DFT results

Compound & Symmetry & System & Method & Result \\
\hline
rhombohedral ScI3 (scandium iodide) & R-3 & (0001) biaxial strain, ε = -3% & LDA & lowest optical phonon at the zone centre (negative if imaginary) 48.08 cm⁻¹ \\
orthorhombic Pb7ZnTe8 & Pmmm & - & PET-OMAD-S (machine-learned potential) & lowest optical phonon at the zone centre (negative if imaginary) -88.98 cm⁻¹ \\
RbSnInBr4Cl2 & C2 & -2.4% biaxial strain in the (001) plane, other dimensions held & PET-OMat-S (machine-learned potential) & energy relative to the unstrained cell 5.161 meV/atom; mean in-plane stress, positive in tension -0.929 GPa \\
InAl2N3 & I-4m2 & - & PBEsol on HSE06 bands with spin–orbit coupling & hole mobility at 300 K (in the basal plane) 22.98 cm²/(V s); hole mobility at 300 K (along c) 19.72 cm²/(V s); hole mobility at 300 K (in the strained plane, on average) 22.98 cm²/(V s); hole mobility at 300 K (normal to the strained plane) 19.72 cm²/(V s) \\
AuAg2In & I-4m2 & - & optB88-vdW & volume 18.9 Å³/atom \\
tetragonal Be5Se2Te3 & I-4m2 & - & PBEsol & elastic Debye temperature 367.6 K \\
tetragonal LuBiV2O8 & I-4m2 & - & r²SCAN & volume 13.6 Å³/atom \\
monoclinic Sr2Pd2Au2SiGe3 & C2 & - & GAM & density of states within about 0.4 eV of the Fermi level 0.445 states/eV per atom; energy of mixing from SrPdAuSi2 and SrPdAuGe2 in the I-4m2 structure -0.861 meV/atom \\